Q: What does DD-PBE0 on HSE06 geometries give for the O self-interstitial in bixbyite indium oxide (charge -1, spin 1/2, about C1 symmetry, nucleus: In with 7 O at 2.18 to 2.43 Å, 2.43 Å from the atom with the most spin) (remark: this charge is never the stable one; the isotropic part lacks core polarization)?
A: The ¹¹⁵In isotropic hyperfine constant is -47.2 MHz and the ¹¹⁵In dipolar hyperfine coupling T (A∥ = A_iso + 2T) is -0.99 MHz.